Simulation summary

TaInSr₂O₆ in C2/m, strontium-on-indium antisite (SrIn) / r²SCAN with HSE06 band edges / unpaired electrons (charge +1): 0.00 / unpaired electrons (charge 0): 1 / unpaired electrons (charge -1): 0.00
HoLi₃Sb₂ in P-3m1, (10-10) surface plane, terminated by Li (out of LiSb), with Sb (out of LiSb) and LiHo beneath / r²SCAN / tensile surface stress averaged over directions: 0.7 N/m
PtMg₃ in P6₃/mmc, (10-10) surface plane, terminated by half a layer of Mg, with Mg₂Pt beneath / r²SCAN / outer atoms move out from slab middle (Mg): -0.09 Å
Cd₂MgS₃ in Imm2, nitrogen replacing sulfur (NS), 2b lattice site, (x, y, z) = (0, 0.5, 0.27), growth limit where this defect forms most easily / r²SCAN with HSE06 band edges (remark: further charges may be stable) / formation energy with Fermi level in mid gap: 2.78 eV
BiInPd in Cmcm / r²SCAN+rVV10 / exfoliation energy: 38.7 meV/Å² / exfoliation energy: 95 meV/atom / layer states at Fermi level: 0.42 per eV per atom / layer work function: 4.14 eV / layer thickness between outermost nuclei: 6.93 Å
ZnBa₂Sb₂ in Ibam, zinc-on-barium antisite (ZnBa) / r²SCAN+rVV10 with HSE06 band edges / transition level above valence band (0/-2): 0.39 eV / transition level below conduction band (0/-2): 0.41 eV
Na2Te2O5 in C2/c, interstitial Na, in the growth that favours it most / r²SCAN with HSE06 band edges (remark: further charges may be stable) / formation energy with Fermi level at valence band top (charge +1): -0.63 eV / formation energy with Fermi level at valence band top (charge 0): 1.99 eV
Ge₀.₃₇₃Si₀.₆₂₇ in Fd-3m, randomly substituted solid solution / HSE06 / calculated band gap with spin-orbit coupling: 1.03 eV / calculated gap bowing: 0.16 eV
TiNaCsO₃ in Cmcm, magnesium replacing sodium (MgNa) / HSE06 (remark: further charges may be stable) / transition level above valence band (+1/0): 4.52 eV / transition level below conduction band (+1/0): 0.64 eV
Ag₃SbO₄ in P4₁22, (110) surface plane, AgO-terminated, with SbO₂ beneath / r²SCAN / tensile surface stress averaged over directions: 0.1 N/m
calciborite (CaB2O4) in Pccn, (010) surface, ending in O over Ca / r²SCAN / surface energy: 0.45 J/m²
Pt₂ScSi in Cmcm, (100) surface plane, Pt2ScSi-terminated, with Pt2ScSi beneath / r²SCAN / surface energy: 1.90 J/m²
MnGeS₄ in C2/m / HSE06 / calculated layer band gap: 1.05 eV
Y₂O₂Te in I4/mmm, chlorine replacing oxygen (ClO), at the chemical potential limit most favorable to the defect / r²SCAN with HSE06 band edges / formation energy with Fermi level at valence band top (charge +1): 0.39 eV / formation energy with Fermi level at valence band top (charge 0): 1.99 eV
PtMn₃ in I4/mmm, (001) surface plane, MnPt-terminated, with 2 Mn beneath and, on the other side, terminated by 2 Mn, with MnPt beneath / r²SCAN / mean surface energy: 1.85 J/m² / mean tensile surface stress averaged over directions: 0.7 N/m
Ti₈O₁₅ in P-1, (001) surface plane, O-terminated, with Ti₂O beneath / r²SCAN+U / outer atoms move out from slab middle (O): -0.19 Å